First-principles data

compound & system & theory & remark & base-10 logarithm of the reaction probability per incident gas molecule at 300 °C, if not blocked by the layer \\
\hline
surface step HCOOH* → HCO* + OH* on Ir (111) precovered by 1.9 (Cp) per nm² & 1.61 nm² cell & harmonic transition-state theory on optB88-vdW//rev-vdW-DF2 & the same calculation in rev-vdW-DF2 missed its lab check on clean surfaces' barriers; the layer has a lower arrangement that the search missed; any barrier to entering the layer is left out & -1.9 \\
reaction HCOOH* → HCO* + OH* on Mo(110) precovered with 1.1 PhMe per nm² & 1.75 nm² cell & harmonic transition-state theory on RPBE//rev-vdW-DF2 & any barrier to entering the layer is left out & -1.9 \\
the reaction Ru(acac)2(CO)2* → Ru(acac)(CO)2* + acac* on Ru(0001) precovered with 5.0 H per nm² & 1.59 nm² cell, acac: acetylacetonate & harmonic transition-state theory on RPBE//rev-vdW-DF2 & the search may have missed a lower arrangement of the layer; DFT didn't follow the whole path; may be too fast, as any rise to the separated fragments isn't counted & -21.0 \\
the reaction Al(C2H5)3* → Al(C2H5)2* + C2H5* on Al-terminated θ-CuAl2(001) precovered with 1.1 iPr-amd per nm² & 1.83 nm² cell, iPr-amd: N,N'-diisopropylacetamidinate & harmonic transition-state theory on RPBE//rev-vdW-DF2 & no saddle was found on the path; may be too fast, as any rise to the separated fragments isn't counted & -12.8 \\
Si$_{3}$H$_{8}$(ads) → SiH$_{3}$SiH$_{2}$(ads) + SiH$_{3}$(ads) on the Si-terminated (111) surface of NiSi$_{2}$ at a CO precoverage of 7.8 nm⁻² & 1.15 nm² cell & harmonic transition-state theory on RPBE//rev-vdW-DF2 & the layer has a lower arrangement that the search missed; counts from the reactant's rearranged layer; the top may be too high, as its layer is in a higher form than the reactant's; the layer is metastable; only an estimate, as no saddle converged & -31.0 \\
the reaction CoCp(CO)2* → Co(CO)2* + (Cp)* on Co/Si-terminated CoSi(100) precovered with 5.1 CH3 per nm² & 1.56 nm² cell & harmonic transition-state theory on RPBE//rev-vdW-DF2 & DFT didn't follow the whole path; may be too fast, as any rise to the separated fragments isn't counted & -18.0 \\
surface reaction HCl(a) → Cl(a) + H(a) over Si-terminated NbSi$_{2}$(10-12) precovered by Cl at 5.2 per nm² & 1.53 nm² cell & harmonic transition-state theory on rev-vdW-DF2 & this method missed its lab check on clean surfaces' barriers; any barrier to entering the layer is left out & -1.4 \\
reaction Rh(acac)(cod)* → Rh(CH3C(O)CHC(CH2)O)(cod)* + H* on Rh(111) precovered with 5.1 O per nm² & 1.57 nm² cell, acac: acetylacetonate, cod: 1,5-cyclooctadiene & harmonic transition-state theory on RPBE//rev-vdW-DF2 & any barrier to entering the layer is left out; may be too fast, as any rise to the separated fragments isn't counted & -25.0 \\